First-principles data

Substitutional nitrogen on the carbon site (NC) (site 1 of 6) in monoclinic HfTaC₂ (space group Cm) (16.7% N) was studied in PBEsol, where its N(E) within ~0.4 eV of E_F equals 0.274 states/eV per atom.

Within r²SCAN, substitutional gallium on the cadmium site (GaCd) in wurtzite CdTe (space group P6₃mc) (25% Ga) is found to have a calculated occupied-unoccupied gap of 0.000 eV.

TiVSi2 (space group Cmmm) was studied in PET-OMat-S (machine-learned potential), where its G_VRH equals 59.07 GPa and its VRH Young's modulus equals 156.1 GPa.

the hexagonal TiAs(112̄0) surface (space group P6₃/mmc) (7.2 Å film) was studied in r²SCAN (remark: doubtful: it includes the strain energy of another functional's geometry), where its γ_surf equals 1.46 J m-2.

Within PBEsol, substitutional bismuth on the tellurium site (BiTe) in rhombohedral Pb₂STe (space group R3̄m) (1 in 7) is found to have a lattice parameter along the a axis of 4.359 angstrom, a lattice parameter c of 21.36 angstrom, a mean dopant-site bond length (CN = 6) of 3.188 angstrom and a relative change in volume per atom of -0.096 %.

Within r²SCAN, substitutional silicon on the gallium site (SiGa) in orthorhombic GaAlNP (space group Pmm2) (1 in 8) is found to have a lattice parameter along the a axis of 3.477 angstrom, a b of 3.548 angstrom, a lattice parameter c of 4.876 angstrom, a mean dopant-site bond length (CN = 4) of 2.012 angstrom and a relative change in volume per atom of -0.600 %.

rhombohedral Mg₂InGa₃O₈ (space group R3̄m) was studied in PBEsol (remark: doubtful), where its directional harmonic mean hole mass ⟨1/m_h*⟩⁻¹ equals 1.517 m0.

Within r2SCAN+rVV10, the rhombohedral HfNbCN(112̄0) surface (space group R3m) (7.9 Å film) (remark: doubtful) is found to have a N(E) within ~0.2 eV of E_F of 0.375 states/eV per atom.

the wurtzite AlAs(101̄0) surface (space group P6₃mc) (10.4 Å film) was studied in PBEsol+D3(BJ), where its valence band maximum below the vacuum level equals 5.28 eV. As measured, AlAs (F-43m) has an ionisation energy of 6 eV.

A sheet of orthorhombic Zr₃HfSe₈ (space group Pmm2) (1 layer) was studied in HSE06@PBE, where its calculated energy gap equals 1.84 eV.

A neutral copper interstitial (Cuᵢ) in zincblende AlP (54-atom cell, P-rich) was studied in LDA (remark: doubtful: it includes the strain energy of another functional's geometry), where its defect formation energy equals 1.62 eV.

Within PBEsol, TiAlO3 (space group R3c) is found to have a bulk modulus B of 219 GPa.

Within SevenNet-0+D3(BJ) (machine-learned potential), a neutral fluorine interstitial (Fᵢ) in rutile SnO₂ (space group P4₂/mnm) (24-atom cell, Sn-rich) is found to have a defect formation energy of 0.69 eV.

Within revPBE, a (100) film of NaFeAs (about 8 Å thick (on the ordered crystal's own axes), with Sn for the outermost As) is found to have a N(E) within ~0.2 eV of E_F of 0.862 states/eV per atom, a near-E_F spin polarization of -23.45 % and a highest spin magnetic moment among all atomic sites of 2.159 μB.

Within PBE, a neutral vacant nitrogen site (VN) (site 4 of 4) in monoclinic Mg₂GeSiN₄ (space group Pc) (32-atom cell) is found to have a total magnetic moment per cell of 1 μB and a highest spin magnetic moment among all atomic sites of 0.065 μB.

Within PBEsol, the (001) surface of PdSeS (space group P21/c) (11.1 Å film) is found to have a work function Φ of 5.09 eV.